[binary-encounter-Bethe (BEB) theory on G0W0 levels//ωB97X-D3(BJ)] gaseous Ti(OMe), name: methoxotitanium (remark: not checked against measurements; a ground state's spin is unsure): maximum total electron-impact ionization cross section = 10.4 Å², energy of the electron-impact ionisation cross-section maximum = 71 eV
[transition-state theory on RPBE-D3(0) on r²SCAN+rVV10 geometries] one Ne atom on free-standing monolayer 1H-MoS₂ lacking two S atoms, one from each face and as near each other as possible (remark: not checked against measurements; bonds of the sheet break open; assumes that the spin changes freely; rough, by a factor of ten or more; no tunnelling): log10 of the crossing frequency in s⁻¹ through a single pore from the gas at 1 bar, 25 °C = -110.3, log10 of the crossing frequency in s⁻¹ through a single pore from the gas at 1 bar, 400 °C = -45.4
[hybrid DFT (HSE06)] BN [F-43m], C on B's site next to C on B's site, charge -1, spin 1/2, about C1 symmetry, nucleus: B with 4 N at 1.55 to 1.59 Å, 2.61 Å from the atom with the most spin (remark: this charge is never the stable one; in a test radical the isotropic part was over 25% off the all-electron value): smallest-magnitude principal value of the ¹¹B hyperfine tensor = 22.9 MHz, intermediate-magnitude principal value of A(¹¹B) = 23.5 MHz, largest-magnitude principal value of A(¹¹B) = 31.2 MHz, part of the ¹¹B hyperfine constant a_iso due to core-electron spin polarization = -2.28 MHz
[PBEsol on HSE06 geometries] wurtzite aluminum nitride, Ca-for-Al substitution paired with a Ca-for-Al substitution (Ca_Al–Ca_Al), charge 0, spin 1, about C1 symmetry, nucleus: Al with 4 N at 1.84 to 1.89 Å, 1.84 Å from the atom with the most spin, mean of 2 alike: ²⁷Al CQ = 3.76 MHz, integrated spin magnetization in the atom's Voronoi volume = 0.000 electrons
[r²SCAN+rVV10] WF₆ on clean Ru(10-10), adsorbed as the whole molecule, 1.09 per square nanometre (remark: this method missed its lab check): adsorbate binding energy Eb (more negative = stronger binding) = -2.54 eV
[HSE06-D3(BJ)//r²SCAN+rVV10] α-cristobalite SiO₂(101) at a hydroxyl coverage of 4.9 nm⁻² (one OH per silanol Si), reaction Ga-O-H* + ZrCl4 → Ga-O-ZrCl3* + HCl (next cycle's ligand exchange; following O-H* + GaMe3 → O-GaMe2* + CH4 and then O-GaMe2* + H2O → O-GaMe(OH)* + CH4 and then O-GaMe(OH)* + H2O → O-Ga(OH)2* + CH4; the grafted Ga is bonded to one O and one OH of the surface), cell area 1.63 nm² (remark: r2SCAN+rVV10 missed its lab check on barriers; the starting surface has a lower form): E_act (adsorbed reactants → TS) = 1.04 eV, E(TS) − E(separated reactants) = -0.76 eV, reverse activation energy relative to the adsorbed products = 0.04 eV, effective activation barrier E_eff (maximum height of any state above any preceding state, desorption included) = 1.30 eV
[r²SCAN on r²SCAN+rVV10 geometries] clean MgO(100) surface, Ti atom (in Cl3Ti; bonded to 3 Cl, and to 2 O of the surface) of the adsorbed product of the step TiCl4 → TiCl3* + Cl*, at a coverage of 0.71/nm² (remark: the product may have lower forms; less sure, as electrons probably drifted into a level that the hole pulls down): final-state Bader charge of Ti, including the core-hole charge = 1.78 e, extra electrons in the adsorbate's Bader volumes with the core hole relative to the ground state (overestimate of charge transfer) = 0.57
[DD-RSH-CAM] ferroelectric lithium tantalate [R3c, No. 161], Pd-for-Ta substitution (Pd_Ta): nearest-neighbor Pd-O distance (charge state +3) = 1.93 angstrom, palladium displacement from the lattice site in the +3 charge state = 0.21 angstrom, nearest-neighbor Pd-O distance (charge state +2) = 1.93 angstrom, palladium displacement from the lattice site in the +2 charge state = 0.21 angstrom, nearest-neighbor Pd-O distance (charge state +1) = 1.93 angstrom, palladium displacement from the lattice site in the +1 charge state = 0.18 angstrom
[r²SCAN with semicore states] amorphous gallium zinc oxide with an atomic Ga:Zn ratio of 5:1, O atom (bonded to 2 Ga and 1 Zn at 1.80 to 1.98 Å), undefected host, quenched structure no. 5 (remark: such values missed their lab check; a learned potential made the glass): ¹⁷O quadrupole coupling constant (C_Q) = -5.33 MHz
[RPBE on r²SCAN geometries] fluorinated monoclinic ZrO₂(-111) surface with 18.0 F atoms per nm², recoil ejection of F from the surface, F atom 0.86 Å below the topmost atom, with 2 F-Zr bonds to the surface, recoil along the outward surface normal, 1.33 nm² cell, 0 K (remark: not checked against measurements): neutral F removal energy at frozen geometry = 6.37 eV
[DD-PBE0 on HSE06 geometries] ordered Hf₀.₅Zr₀.₅O₂ [Pc, No. 7], La-for-Zr substitution paired with a Si-for-Hf substitution (La_Zr–Si_Hf), polar orthorhombic phase, Hf and Zr in alternate (001) planes, charge 0, spin 1/2, about C1 symmetry, nucleus: Hf with 7 O at 2.09 to 2.32 Å, 3.44 Å from the atom with the most spin (remark: a lower, rearranged state exists): integrated spin magnetization in the atom's Voronoi volume = -0.003 electrons
[HSE06-D3(BJ)//r²SCAN+rVV10] GaP(110), otherwise clean, reaction C2H5* + H* → C2H6(g) (recombinative desorption) at two top atoms that face each other across a trough (Ga-C2H5 and P-H), cell area 1.25 nm² (remark: its k-points omit Γ, so the gap may be too wide): position of the reacted slab's lowest empty electronic state relative to E_vac after release of any product gas = -3.69 eV
[r²SCAN+rVV10] β-Si₃N₄(0001) terminated with 6.0 OH and 6.0 NH per nm², at an adsorbed HF coverage of 1.3 per nm², 1.50 nm² supercell (remark: a rebuilt layer, which a real surface needn't reach; from a provisional projection; the starting surface has a lower form): mean ICOHP per H–N bond, added H with 1 N neighbours = -8.75 eV, ICOBI bond index of the H–N bonds, averaged over added H with N coordination number 1 = 0.87
[DFT (r2SCAN)] YAG (YAG), interstitial Ta atom (Taᵢ) (remark: this charge state isn't settled): QTAIM charge of the Ta atom with the defect in the 0 charge state = 0.44 e
[HSE06 ΔSCF on r²SCAN+rVV10 geometries] fluorinated (111)-oriented bixbyite Y₂O₃ surface with 3.1 μ-F per nm², O atom (in C5H7O2; bonded to C, and to 2 Y of the surface) of reacted acetylacetone (enol) (split into C5H7O2 (on Y) and H (on O)), at a coverage of 0.52/nm² (remark: its lab check passed, but had no case like this; other products may be lower): O 1s core ionization energy (relative to the vacuum level of the surface with no adsorbate, calibrated using one experimental peak) = 536.43 eV, O 1s core-level shift with respect to the substrate line = 2.51 eV
[DFT (r2SCAN)] indium phosphide [F-43m, No. 216], In-site C at the 90° P-core Shockley partial, Burgers vector 1/6⟨112⟩, line along ⟨110⟩, glide plane (111), core structure: glide set, with the double-period reconstruction, one defect per 16.7 Å of line: distance between carbon and its closest atom in the bulk, charge +1 = 1.99 angstrom, Löwdin charge of C in the bulk, charge state +1 = -0.42 e
[rev-vdW-DF2] the reaction CH2CH* → CH2* + CH* on Rh(100) (remark: this method missed its lab check): activation barrier relative to the adsorbed reactant = 1.08 eV
[HSE06 on r²SCAN geometries] aluminum arsenide [F-43m, No. 216], Si substituting for As at the As core of a 90° Shockley partial, Burgers vector 1/6⟨112⟩, line along ⟨110⟩, glide plane (111), core structure: glide set, with the double-period reconstruction, one defect per 16.1 Å of line (remark: the same calculation in r2SCAN missed its lab check in Si; includes the potential of a charged line, which depends on the cell): dislocation binding energy of the defect with charge -1, positive if attractive = 1.26 eV
[DFT (r2SCAN)] tungsten [Im-3m, No. 229], periodically ordered alloy containing 1 Al_W per 16 W lattice sites, uncharged W₁₅Al ordered cell, symmetry Pm-3m, pulled along [100] under uniaxial stress: transverse strain perpendicular to the loading direction and to [010] at 15% tensile strain = -4.6 %, transverse strain perpendicular to the loading direction and to [010] at 17.5% tensile strain = -5.6 %
[hybrid DFT (HSE06)] near-interface H_i at the InP(001)/pseudomorphic In₀.₅Ga₀.₅As interface, 1.1 Å into InP off interface 1, relaxed to 1 P bond(s) at charge +1 and to 2 In bond(s) at charge -1 (remark: one site in one model; a metastable level; this method missed its lab check; includes rebonding): ε_vert(0→-1) − E_VBM(In₀.₅Ga₀.₅As) = 1.38 eV, ionic relaxation energy in charge state -1 after a vertical transition from charge state 0 = 0.87 eV, configuration-coordinate difference ΔQ between the 0 and -1 charge states = 9.2 amu^½ Å
[DFT (r2SCAN)] NiSi (MnP-type), (011) twin boundary, Zn on Ni site, area per solute atom of 0.66 nm² (remark: not checked against measurements): energy change on moving the solute from a substitutional site in bulk NiSi to the most stable segregation site = -0.59 eV
[RPBE ΔSCF on r²SCAN+rVV10 geometries] pristine palladium (111) substrate, surface Pd atom (bonded to 9 Pd, and to W of the adsorbate; 0.1 Å below the adsorbate-free surface's top heavy atom) beside reacted W(CO)6 (split into C5O5W (on Pd) and CO (on Pd)), at a coverage of 0.95/nm² (remark: its lab check passed, but had no case like this; other products may be lower): Pd 3d5/2 binding energy (referenced to the Fermi level, calibrated to one measured line) = 335.52 eV, Pd 3d5/2 core-level shift with respect to the substrate line = 0.43 eV
[HSE06 on r²SCAN geometries] amorphous In-Ga-Zn-O (In:Ga:Zn = 1:4:1), O atom (bonded to 2 Ga and 2 Zn; 2.70 Å from the defect) at interstitial H (charge -1; as H on metal; nearest metals Ga at 1.7 Å, Zn at 1.9 Å, Ga at 2.5 Å, Ga at 2.6 Å and Ga at 3.2 Å) (remark: such values missed their lab check; a learned potential made the glass; usually not the lowest form at this charge): ¹⁷O quadrupole coupling constant (C_Q) = -4.01 MHz
[PBEsol on HSE06 geometries] monoclinic-phase (001) HfO₂ on top of a-SiO₂, interstitial H (charge +1; 0.2 Å into the monoclinic HfO2 from the interface; nearest its centre are H at 0.0 Å, O at 1.0 Å and O at 1.9 Å) in a stack (remark: atoms' shifts narrowly missed their lab check; one small model of the interface): change in initial-state O 1s binding energy caused by the defect at one atom 3.4 Å from its centre = 0.26 eV, change in initial-state Si 2p binding energy caused by the defect at one atom 3.5 Å from its centre = 0.25 eV, change in initial-state O 1s binding energy caused by the defect at one atom 3.5 Å from its centre = 0.32 eV
[rev-vdW-DF2] C(ads) on Mo(110) predosed with I to 6.2 atoms per nm², supercell area of 1.12 nm² (remark: this method missed its lab check on clean surfaces): E_f (vs. CH₄(g), H₂(g)) = 1.10 eV, change in adsorption energy relative to the clean surface (positive = weaker binding) = 0.23 eV
[TASK on r²SCAN geometries] InGaZnO4 (R3m) with V on 11.1% of the Zn sites (1.4×10²¹ cm⁻³), crystal with Ga and Zn in separate layers, periodic array of neutral dopants, at the undoped r2SCAN lattice, no spin-orbit coupling (remark: not checked against measurements; the mass is rough, as the band is strongly mixed): relative band velocity at EF (doped/undoped, with the dopant-array band-folding correction) = 0.87
[r²SCAN+rVV10] α-AlF3(11-20), ligand transfer F* + HI → I* + HF, which hands I to a top Al atom (originally bonded to 5 F), 1.39 nm² cell: zero-point correction to the activation barrier from the adsorbed state = -0.05 eV, ΔZPE‡ (separated reactants → TS) = 0.00 eV, zero-point energy correction to the pre-reaction adsorption energy = 0.04 eV, change in zero-point energy from the separated reactants to the separated products = 0.06 eV
[LAK ΔSCF on r²SCAN geometries] amorphous In-Ga-Zn-O (In:Ga:Zn = 1:3:2), O atom (neighbours Ga at 1.79 Å (which has 4 O), Ga at 1.86 Å (4 O), Ga at 2.02 Å (5 O)), undefected host, quenched structure no. 6 (remark: not checked against measurements; a learned potential made the glass): core-electron binding energy shift ΔCEBE of O 1s from the O mean in the defect-free film = 0.36 eV
[r²SCAN+rVV10//rev-vdW-DF2] reaction H₂* + Cl* -> HCl* + H* on aluminum/scandium-terminated Al₃Sc(111) precovered with 8.6 Cl/nm², supercell area of 1.16 nm² (remark: the same calculation in rev-vdW-DF2 missed its lab check on clean surfaces' barriers; it binds differently on the clean surface): ΔΔE_TS (covered − clean, each vs. gas phase) = 0.64 eV
[LAK on r²SCAN geometries] InGaZnO₄ in the amorphous phase, Zn atom (neighbours O at 1.90, 1.99 and 2.12 Å; H at 1.76 Å; nearest metal Ga at 2.86 Å; 1.76 Å from the defect) at an O vacancy holding one H (charge 0; as H on metal; the missing O was bonded to 1 Ga and 2 Zn; nearest metals Ga at 1.9 Å, Zn at 1.9 Å, Zn at 2.2 Å, Zn at 3.4 Å and Ga at 3.8 Å) (remark: not checked against measurements; a learned potential made the glass; it may ionize in a larger cell; the isotropic part lacks core polarization; this form is never the stable one in HSE06): isotropic value of the ⁶⁷Zn hyperfine A tensor = 36.5 MHz, zinc-67 principal hyperfine parameter A of smallest magnitude = 33.4 MHz, ⁶⁷Zn hyperfine tensor eigenvalue of second-largest magnitude = 35.1 MHz, ⁶⁷Zn HFC tensor principal value of greatest magnitude = 41.1 MHz
[PW6B95-D3(BJ)//ωB97X-D3(BJ)] gaseous V(CH3NCH2)(N(CH3)2)3 (remark: a ground state's spin is unsure): ΔEST (singlet minus triplet) = 13.1 kJ/mol
[LC-ωPBE-D3(BJ)/SMD//B3LYP-D4 with no outer waters] the aqueous equilibrium [Ge(C2O4)(OH)4]²⁻ + C2H2O4 ⇌ [Ge(C2O4)2(OH)2]²⁻ + 2 H2O, ligand, in any protonation state: oxalate (remark: not checked against measurements, and ωB97M-V/SMD's mean absolute error on binding constants is 9.3 log units): log K value for the reaction at 25 °C = 18.1